DFT results

* Fm-3m Ar(100) on Pbca HfO2(010): r2SCAN+rVV10 separation work 0.193 J/m², shortest distance across the interface 3.19 Å, interface dipole Δ -0.614 eV
* MoTe₂(0001) [P6₃/mmc] deposited on Ba₄Sb₂O(001) [I4/mmm]: r2SCAN+rVV10 separation work 0.412 J/m², shortest distance across the interface 3.56 Å, interface dipole Δ 0.909 eV
* Sc₂Te₃(001) [Fddd] deposited on Ag₃PS₄(100) [Pmn2₁]: r2SCAN+rVV10 separation work 0.542 J/m², shortest distance across the interface 2.63 Å, interface dipole Δ 0.878 eV
* Ti₅Se₄(100) [I4/m] deposited on Co₂MnSi(110) [Fm-3m]: r2SCAN+rVV10 separation work 1.48 J/m², shortest distance across the interface 2.19 Å, contact potential difference (CPD) -1.37 eV
* PtSn₂(111) [Fm-3m] deposited on PbTiO₃(100) [P4mm], lattice match 2: r2SCAN+rVV10 shortest distance across the interface 2.25 Å, interface dipole Δ 0.583 eV
* F-43m CdTe(110) on P21/c NdPO4(001): r2SCAN+rVV10 separation work 0.554 J/m², shortest distance across the interface 2.35 Å, interface dipole Δ 0.177 eV
* CuI(111)A [F-43m]/Al₂O₃(0001) [R-3c], lattice match 2: r2SCAN+rVV10 with HSE06 band edges valence band offset of CuI with respect to Al₂O₃ 2.64 eV, conduction band offset of CuI with respect to Al₂O₃ -3.00 eV
* KTa0.75Nb0.25O3/AgNbO3 on AgNbO3(001): a dielectric-dependent hybrid+SOC valence band offset of KTa₀.₇₅Nb₀.₂₅O₃ with respect to AgNbO₃ -0.924 eV, calculated E_g(KTa₀.₇₅Nb₀.₂₅O₃) 3.53 eV, calculated E_g(AgNbO₃) 2.26 eV
* Sr₂Nb₅O₉(001) [P4/mmm] deposited on FeAs₂(101) [Pnnm]: r2SCAN+rVV10 shortest distance across the interface 2.24 Å, interface dipole Δ -1.54 eV
* AcH₂(110) [Fm-3m] on MgAl₂C₂(0001) [P-3m1]: r2SCAN+rVV10 with HSE06 band edges (remark: this method failed a lab check: a barrier's change between two metals on one substrate) n-SBH 1.27 eV, p-SBH 1.26 eV
* Li₄Ta₃NbO₁₂ in R3: r²SCAN bulk modulus K 129 GPa
* Pm-3m Sc3InN(100) on Ibam Ba2ZnAs2(110), fit 2: r2SCAN+rVV10 (remark: this method failed a lab check: work of separation) separation work 1.50 J/m²
* Ti₃B₄(001) [Immm] deposited on AlP(110) [F-43m]: r2SCAN+rVV10 shortest distance across the interface 2.11 Å, interface dipole Δ -1.20 eV
* TiN(100) [Fm-3m] deposited on CsCl(110) [Pm-3m]: r2SCAN+rVV10 (remark: this method failed a lab check: work of separation) separation work 0.424 J/m²
* PrBr₃(10-11) [P6₃/m] deposited on GaAs(100) [F-43m], lattice match 4: r2SCAN+rVV10 separation work 0.270 J/m², shortest distance across the interface 2.63 Å, interface dipole Δ 0.105 eV
* Pd(111)/Sb₂Te₃ monolayer contact: r2SCAN+rVV10 with HSE06 band edges (remark: this method failed a lab check: a barrier's change between two contacts, against spectra) n-SBH 0.0133 eV, p-SBH 0.721 eV
* AgAuF₄(100) [I4/mcm]/TiO₂(112) [I4₁/amd]: r2SCAN+rVV10 with HSE06 band edges valence band offset of AgAuF₄ with respect to TiO₂ -0.0845 eV, conduction band offset of AgAuF₄ with respect to TiO₂ -1.38 eV
* interface between Ni₂Si and GaSb(001): r²SCAN interfacial energy γ 1.18 J/m²
* PbTi₃O₇(001) [P2₁/m] deposited on CeO₂(111) [Fm-3m]: r2SCAN+rVV10 separation work 1.74 J/m², shortest distance across the interface 1.89 Å, interface dipole Δ 1.14 eV
* SiSn (12.5% Sn)/SiGe (75% Ge) heterojunction, (001) orientation, at the in-plane lattice constant of Si₀.₂₅Ge₀.₇₅: HSE06+SOC conduction band offset of Si₀.₂₅Ge₀.₇₅ with respect to Si₀.₈₇₅Sn₀.₁₂₅ 0.406 eV, valence band offset of Si₀.₈₇₅Sn₀.₁₂₅ with respect to Si₀.₂₅Ge₀.₇₅ -0.250 eV, calculated E_g(Si₀.₈₇₅Sn₀.₁₂₅) 0.768 eV, calculated E_g(Si₀.₂₅Ge₀.₇₅) 0.925 eV
* Sn(101)/SnO monolayer contact: r2SCAN+rVV10 with HSE06 band edges (remark: this method failed a lab check: a barrier's change between two contacts, against spectra) n-SBH 1.79 eV, p-SBH 2.19 eV
* F-43m SiC(100) on Pn-3m SiC2N4(100): r2SCAN+rVV10 with HSE06 band edges valence band offset of SiC with respect to SiC₂N₄ 1.49 eV, conduction band offset of SiC with respect to SiC₂N₄ -1.85 eV
* Pb(111) [Fm-3m] deposited on ZrGeO₄(112) [I4₁/a], lattice match 2: r2SCAN+rVV10 shortest distance across the interface 2.28 Å, interface dipole Δ -1.72 eV
* Cu₃NbSe₄(100) [P-43m]/VFeSb(100) [F-43m], lattice match 2: r2SCAN+rVV10 with HSE06 band edges valence band offset of Cu₃NbSe₄ with respect to VFeSb -0.573 eV, conduction band offset of Cu₃NbSe₄ with respect to VFeSb 0.130 eV